{"formula": "N on Si's site near the interface of pseudomorphic Si0.75Ge0.25 on Si(001)", "case": "0.3 Å into the Si from interface 1, at a site bonded to 4 Si, Fermi level at the VBM of Si0.75Ge0.25, against N2 molecules and Si", "xc": "HSE06", "remark": "one site in one model; not checked against measurements", "defect formation energy in charge state +1 [eV]": 1.53, "defect formation energy in charge state 0 [eV]": 1.66, "defect formation energy in charge state -1 [eV]": 2.27}
{"formula": "otherwise adsorbate-free InAs(110) surface", "case": "reaction In(CH3)2* → InCH3* + CH3(g) (desorption of a radical) at a surface As atom, in-plane supercell area 1.57 nm²", "xc": "r2SCAN+rVV10", "d(In–C) before cleavage [Å]": 2.17}
{"formula": "amorphous In-Ga-Zn oxide (In:Ga:Zn = 1:4:1)", "case": "O atom (neighbours Ga at 1.84 Å (which has 4 O), Ga at 1.92 Å (5 O), In at 2.15 Å (4 O); 5.39 Å from the defect) at an O vacancy holding one H (charge 0; as H on metal; the missing O was bonded to 3 Ga and 1 Zn; nearest metals Ga at 1.7 Å, Ga at 1.9 Å, Ga at 2.5 Å, Zn at 2.7 Å and Ga at 3.6 Å)", "xc": "HSE06 on r2SCAN geometries", "remark": "not checked against measurements; a learned potential made the glass; it may ionize in a larger cell; this form is never the stable one in HSE06", "¹⁷O isotropic hfcc [MHz]": -92.0, "¹⁷O hyperfine tensor eigenvalue closest to zero [MHz]": -75.0, "principal value of A(¹⁷O) with the second-largest magnitude [MHz]": -75.0, "¹⁷O hyperfine coupling Azz (largest-magnitude principal value) [MHz]": -126}
{"formula": "monoclinic hafnium oxide", "case": "tungsten substituting for hafnium adjacent to an oxygen vacancy defect, on O bonded to 4 Hf at 2.20 Å on average, magnetization 1 μB per cell at charge +1 and 2 μB per cell at charge 0", "xc": "r2SCAN", "remark": "the host also self-traps holes; such energies were too low in their lab check", "Eem for hole capture at q = 0 (vertical, if radiative) [eV]": 2.23, "vertical excitation energy from the VBM to the defect level, initial charge state +1 [eV]": 3.83}
{"formula": "polar orthorhombic (Pca21) ZrO2 with Ce on 6.25% of the cation sites", "case": "(111) film, +1% biaxial strain, one Zr30Ce2O64 SQS", "xc": "r2SCAN+rVV10", "average polar distortion amplitude per anion, measured from the fluorite positions [Å]": 0.268}
{"formula": "cyclo[CCCH2CHCHCHCHCH2]* → cyclo[CCCH2CHCHCHCHCH]* + H* on Al/Cu-terminated θ-CuAl2(101)", "xc": "rev-vdW-DF2", "remark": "this method missed its lab check", "intrinsic activation energy of the surface step, from the adsorbed reactant [eV]": 1.12}
{"formula": "β-Si3N4", "sg": "P63/m", "case": "Mg on Si's site next to interstitial H, in its lowest form at each charge", "xc": "DD-r2SCAN", "remark": "the pair may not be bound; not checked against measurements", "lowest eigenvalue of the elastic dipole tensor in charge state -3, with the Fermi level at the VBM (positive for lattice expansion) [eV]": 18.5, "middle principal elastic dipole moment at charge -3, Fermi level at VBM (sign convention: positive expands the crystal) [eV]": 24.0, "P_max(q = -3, EF = E_VBM), largest eigenvalue of the elastic dipole tensor (positive = expansion) [eV]": 29.0}
{"formula": "a 6-atom Ag cluster on monolayer MoSe2", "case": "unreacted with the surface", "xc": "rev-vdW-DF2", "remark": "the same calculation in r2SCAN+rVV10 missed its lab check; the flat form isn't level", "energy of the heaped or upright form relative to the flat-lying form [eV]": -0.17}
{"formula": "a-SiO2/a-InGaZnO4 stack", "case": "Ga atom (bonded to 4 O at 1.81 to 1.95 Å; 3.4 Å from the defect's centre; 3.6 Å into the amorphous InGaZnO4 from the interface) at an O vacancy with 2 N in place of 2 O beside it (charge 0; 1.0 Å into the amorphous InGaZnO4 from the interface) in a stack", "xc": "HSE06", "remark": "one small model of the interface; includes a wider rearrangement of the stack", "q_IAO(Ga) in the ground state [e]": 1.09}
{"formula": "amorphous oxide with a metal composition of In:Ga:Zn = 5:1:6", "case": "In atom (bonded to 6 O; 3.63 Å from the defect) at an O vacancy (charge +2; the missing O was bonded to 1 In and 2 Zn; nearest metals In at 2.2 Å, Zn at 2.7 Å, Zn at 2.8 Å, Zn at 2.8 Å and Zn at 3.0 Å)", "xc": "r2SCAN", "remark": "not checked against measurements; a learned potential made the glass; includes a lasting rearrangement of the glass; without the cell's charged background, about 0.2 eV higher per unit of positive charge; with the core hole its sign may differ", "In 1s BE shift (initial state only) vs. mean In BE of the defect-free film [eV]": -0.07, "initial-state chemical shift of the In 1s XPS binding energy from the same atom's defect-free value [eV]": 0.04}
{"formula": "H-covered 2×1 reconstruction of diamond(001)", "case": "neutral Al atom on C's site, in-plane supercell area 1.01 nm²", "xc": "r2SCAN+rVV10", "remark": "includes a rearrangement of the surface", "top-layer Al Bader charge [e]": 2.31, "Bader charge of the Al atom (in the third atomic layer (under a dimer row)) [e]": 2.43}
{"formula": "AlN with dual cation substitution by Zn (8.33%) and Ti (8.33%) in the layered-hexagonal (h-BN-type) phase, layers held planar", "case": "pinned to the wurtzite polymorph's (0001) surface mesh, biaxial in-plane strain of +3%, cation disorder from a single Al40Zn4Ti4N48 SQS", "xc": "r2SCAN+rVV10", "mean Bader net atomic charge on aluminum [e]": 2.53, "mean Bader net atomic charge on zinc [e]": 1.15, "mean Bader net atomic charge on titanium [e]": 2.06, "mean Bader net atomic charge on nitrogen [e]": -2.37}
{"formula": "gas-phase dissociation SbH(tBu)2⁻ → SbH(tBu)⁻ + tBu", "xc": "ωB97M-V//ωB97X-D3(BJ)", "remark": "not checked against measurements; the ion is at best metastable", "energy of dissociation at 0 K [eV]": 0.38}
{"formula": "the first intermediate in the aqueous cleavage of the Sc-N bond of ScF2(H2O)-NHSc(OH)2(H2O) (a cluster model of ScN) by HF2⁻", "case": "3 further explicit waters, etchant at 1 mol/L, a path on which the metal first binds the new group; at this point: with the bond whole and a new group other than water on the metal", "xc": "B3LYP-D4/C-PCM", "distance between the central Sc and the leaving N [Å]": 2.276}
{"formula": "amorphous oxide of Ga and Zn in the atomic ratio 1:2", "case": "O atom (neighbours Ga at 1.83 Å (which has 4 O), Zn at 1.88 Å (4 O), Zn at 1.92 Å (4 O); 3.75 Å from the defect) at an O vacancy (charge +2; the missing O was bonded to 1 Ga and 2 Zn; nearest metals Zn at 2.4 Å, Ga at 2.4 Å, Zn at 3.0 Å, Zn at 3.2 Å and Zn at 3.5 Å)", "xc": "r2SCAN ΔSCF", "remark": "not checked against measurements; a learned potential made the glass; without the cell's charged background, about 0.2 eV higher per unit of positive charge", "ΔEB(O 1s) with respect to the pristine-film O average [eV]": -0.48}
{"formula": "reaction Ti(CH3)2Cp2* → Ti(cyclo[CCHCHCHCH])(CH3)2(Cp)* + H* on Si-terminated C54-TiSi2(111) precovered with 7.7 CH3 per nm²", "case": "slab cell with a surface area of 1.82 nm²", "xc": "rev-vdW-DF2", "remark": "the surface itself rearranges", "dTS(C-H), breaking bond [Å]": 1.62, "absolute value of the transition-state imaginary frequency, frozen slab [1/cm]": 1421, "net Bader charge on the adsorbate in the activated complex [e]": -0.62, "zero-point energy contribution to the forward activation barrier [eV]": -0.18}
{"formula": "second TS of F⁻-induced Al–N bond scission in aqueous AlCl2(H2O)-NHAl(OH)2(H2O) (a molecular model of AlN)", "case": "3 further explicit waters, etchant at 1 mol/L, a path on which the metal first binds the new group; at this point: Al-N breaks", "xc": "B3LYP-D4/C-PCM", "distance between the central Al and the leaving N [Å]": 3.061, "magnitude of the imaginary vibrational frequency [1/cm]": 104}
{"formula": "amorphous oxide with a metal composition of In:Ga:Zn = 3:2:1", "case": "O atom (bonded to 3 In and 1 Ga; 3.30 Å from the defect) at an O vacancy (charge 0; the missing O was bonded to 1 Ga and 3 Zn; nearest metals Zn at 1.6 Å, Ga at 1.7 Å, Zn at 2.3 Å, Zn at 2.5 Å and In at 3.2 Å)", "xc": "r2SCAN", "remark": "not checked against measurements; a learned potential made the glass; with the core hole its sign may differ", "O 1s BE shift (initial state only) vs. mean O BE of the defect-free film [eV]": -0.01, "initial-state chemical shift of the O 1s XPS binding energy from the same atom's defect-free value [eV]": -0.31}
{"formula": "second intermediate in the aqueous cleavage of the B-O bond of B(OH)2-OSi(OH)3 (a cluster model of borosilicate glass) by acid hydrolysis with H3O⁺", "case": "4 further explicit waters, etchant at 1 mol/L, associative path; at this point: adduct", "xc": "ωB97M-V/SMD//B3LYP-D4", "Wiberg bond index (WBI) for the B-O bond to the departing group": 0.60, "q_IAO(central B) [e]": 0.92, "partial charge on the leaving oxygen from intrinsic atomic orbital analysis [e]": -0.78}
{"formula": "amorphous Ga-Zn oxide (Ga:Zn = 5:1)", "case": "Ga atom (with a share of the trapped electrons; neighbours O at 1.90, 1.91 and 1.91 Å; nearest metal Ga at 2.47 Å; 1.51 Å from the defect) at an O vacancy with one H 2.8 Å away (charge -1; as H on metal; the missing O was bonded to 3 Ga; the metals nearest to the vacant site are Ga at 1.5 Å, Ga at 1.6 Å, Ga at 2.3 Å, Ga at 2.9 Å and Ga at 3.1 Å)", "xc": "LAK on r2SCAN geometries", "remark": "such values missed their lab check; a learned potential made the glass; metals trap two of the electrons", "⁷¹Ga C_Q [MHz]": -19.6, "asymmetry parameter η of the electric field gradient tensor": 0.24}
{"formula": "bixbyite In2O3", "sg": "Ia-3", "case": "Ga on In's site next to Zn on In's site, charge 0, spin 1/2, on the In site with 6 O at a mean 2.18 Å and the In site with 6 O at a mean 2.19 Å, about C1 symmetry, nucleus: In with 6 O at 2.13 to 2.31 Å, 2.31 Å from the atom with the most spin", "xc": "DD-PBE0 on HSE06 geometries", "remark": "a lower, rearranged state exists", "indium-115 quadrupole coupling constant eQV_zz/h [MHz]": 179, "spin-up minus spin-down electron count in the atom's Voronoi cell [electrons]": -0.005}
{"formula": "a-SiCN:H with 21 at.% H (modeled as Si46N32C26H28)", "case": "reaction Si-N + HCl → Si-Cl + H-N of one molecule with one Si-N bond, at one 1.71 Å bond picked for a low transition state and as typical, with the attacked Si bonded to 1 H and 3 N, and the leaving N to 1 H and 2 Si at angles of 92° and 131° to the bond", "xc": "r2SCAN+rVV10", "remark": "the glass is a bond-switching model; this glass's gap and easiest reactions may be those of defects", "zero-point correction ΔE_ZPE for the intact molecule adjacent to the bond before reaction (vs. isolated molecule and pristine glass) [eV]": 0.05}
{"formula": "iridium", "sg": "Fm-3m", "case": "random distribution of Sn on the Ir sublattice, 12.0 defects per 100 lattice sites", "xc": "r2SCAN on PBEsol geometries", "estimated relative weight of Ir states in the Fermi-level PDOS [%]": 98, "estimated relative weight of Sn states in the Fermi-level PDOS [%]": 2}
{"formula": "otherwise H-passivated Si(110) surface", "case": "reaction AsH2C(CH3)3(g) → AsHC(CH3)3* + H* (dissociative adsorption) at two top atoms that face each other across a trough (bare Si and bare Si), in-plane supercell area 1.25 nm²", "xc": "HSE06-D3(BJ)//r2SCAN+rVV10", "remark": "r2SCAN+rVV10 missed its lab check on barriers", "reaction barrier referenced to the starting point of the path [eV]": 0.40, "relative energy of the transition state (zero = separated reactants) [eV]": -0.80, "Ea,rev [eV]": 2.05}